## (100)-oriented tetragonal MgRh3Al2 surface (P4/mmm), outermost layer a half-occupied layer of Rh, subsurface MgAl2
r²SCAN results
vacuum work function: 3.65 eV

## (0001)-oriented hexagonal HfMoP surface (P-62m), outermost layer Hf3P, subsurface Mo3P2
r²SCAN results
vacuum work function: 3.97 eV

## BaPtSb (P-6m2), (10-10) surface, ending in half a plane of Pt over Ba
r2SCAN+rVV10 results
vacuum work function: 3.18 eV

## Hg3SeS2 (Cc), (001) surface, ending in half a plane of Hg over SeS2
r2SCAN+rVV10 results
vacuum work function: 5.34 eV

## (001)-oriented monoclinic Ca6Ag3Ge5 surface (Cm), outermost layer CaGe, subsurface CaGe, CaGe, CaGe and Ca
r²SCAN results
vacuum work function: 3.41 eV

## (0001)-oriented rhombohedral LuBiO2 surface (R-3m), outermost layer Bi, subsurface O
r²SCAN results
vacuum work function: 3.55 eV

## MoN2 (P-6m2), (10-10) surface, ending in Mo over 2 N
r²SCAN results
vacuum work function: 4.48 eV

## (101)-oriented orthorhombic DyZn2 surface (Imma), outermost layer 2 Zn, subsurface 2 Zn
r²SCAN results
vacuum work function: 3.75 eV

## (110)-oriented tetragonal ErZrSb surface (I4/mmm), outermost layer a half-occupied layer of Zr, subsurface ErSb
r²SCAN results
vacuum work function: 3.48 eV

## (0001)-oriented hexagonal GeNb3S6 surface (P63/mcm), outermost layer a half-occupied layer of Ge, subsurface 3 S
r²SCAN results
vacuum work function: 4.91 eV

## (111)-oriented cubic yttrium dodecaboride surface (Fm-3m), outermost layer 3 B, subsurface Y
r²SCAN results
vacuum work function: 4.64 eV
observed: YB12 (Fm-3m): work function = 4.59 eV (298 K)

## SrCaGe2 (Pmc21), (001) surface, ending in half a plane of Ca over Sr
r²SCAN results
vacuum work function: 3.07 eV